GAM predicts that the (100) face of In$_8$Sn$_3$ (space group C2/m, No. 12) (10.2 Å thin film) has an electron work function of 3.74 eV.
SOGGA predicts that the (11$\bar{2}$0) face of AgAl$_7$ (space group R$\bar{3}$m, No. 166) (4.3 Å thin film) has an electron work function of 4.23 eV.
r2SCAN meta-GGA gives the (100) face of GaHf$_2$Ni$_2$ (space group P4/mbm, No. 127) (10.3 Å thin film) an electron work function of 3.72 eV.
HSE06 hybrid DFT gives the (001) face of YZn$_6$Zr$_5$ (space group Immm, No. 71) (14.1 Å thin film) an electron work function of 4.13 eV.
HSE06 hybrid DFT gives a thin film exposing the (100) face of GeS$_3$Sc$_4$ (around 8 angstroms thick, outermost scandium swapped out for yttrium) an electron work function of 2.83 eV.
HSE06 hybrid DFT predicts that the (10$\bar{1}$1) face of Co$_3$Sn$_4$ (space group R$\bar{3}$m, No. 166) (10.3 Å thin film) has an electron work function of 4.33 eV.
r2SCAN meta-GGA predicts that the (110) face of ordered Fe$_2$Ga$_{0.5}$Al$_{2.5}$ (space group P4/mmm, No. 123) (8.2 Å thin film) (remark: doubtful) has an electron work function of 4.46 eV.
GGA-PBEsol gives the (110) face of Fe$_5$NbV$_4$ (space group P4/mmm, No. 123) (4.0 Å thin film) (remark: doubtful) an electron work function of 4.55 eV.
mBEEF predicts that a thin film exposing the (110) face of Ga$_2$IrSc (about 8 Å thick, orientation given in the ordered crystal's axes, with hafnium in place of the outermost scandium) has an electron work function of 3.90 eV.
DFT-LDA gives the (10$\bar{1}$0) face of Al$_2$Cu$_4$Zn$_3$ (space group P$\bar{3}$m1, No. 164) (14.3 Å thin film) (remark: doubtful: the cells may differ in a second way, such as a distortion that only some of them made, so their differences needn't come from the stated change) an electron work function of 4.54 eV.
r2SCAN+D3(BJ)-ATM gives the (010) face of RuTi$_2$ (space group Cmcm, No. 63) (13.2 Å thin film) an electron work function of 4.42 eV.
HSE06 hybrid DFT gives the (110) face of CoSc$_5$ (space group C2/m, No. 12) (12.4 Å thin film) an electron work function of 2.84 eV.
DFT-LDA gives the (110) face of Ir$_5$MoV$_4$ (space group P4/mmm, No. 123) (5.8 Å thin film) an electron work function of 4.66 eV.
GGA-PBEsol predicts that the (100) face of Au$_2$SnSrZn (space group I$\bar{4}$m2, No. 119) (8.8 Å thin film) has an electron work function of 3.82 eV.
DFT-LDA predicts that the (010) face of In$_2$Sc$_3$Se$_6$ (space group C2/m, No. 12) (17.3 Å thin film) has an electron work function of 5.10 eV.
GGA-PBEsol predicts that the (11$\bar{2}$0) face of FePd$_3$ (space group R$\bar{3}$m, No. 166) (4.1 Å thin film) has an electron work function of 4.66 eV.
r2SCAN meta-GGA gives the (100) face of AuGaMg$_6$ (space group I4/mmm, No. 139) (9.8 Å thin film) an electron work function of 3.82 eV.
DFT-LDA predicts that the (100) face of CoGeTi (space group Pnma, No. 62) (6.1 Å thin film) has an electron work function of 3.24 eV.
GGA-PBEsol predicts that the (110) surface of Pd2Au2Al (space group I4/mmm) (8.2 Å film) has an electron work function of 4.96 eV.
HSEsol gives the (100) face of AgAuBaMg$_2$ (space group I4mm, No. 107) (6.7 Å thin film) an electron work function of 3.26 eV.
MS0 gives the (100) surface of CaCuAl (space group I4/mmm) (4.3 Å film) an electron work function of 3.03 eV.
HSE06 hybrid DFT gives the (10$\bar{1}$1) face of Mo$_4$Ti (space group R$\bar{3}$m, No. 166) (11.0 Å thin film) an electron work function of 3.42 eV.
r2SCAN meta-GGA gives the (010) face of AsBa$_4$Se$_2$ (space group Cmcm, No. 63) (15.1 Å thin film) an electron work function of 2.38 eV.
BEEF-vdW predicts that the (110) surface of HfNbN2 (space group Pbcm) (8.0 Å film) has an electron work function of 3.82 eV.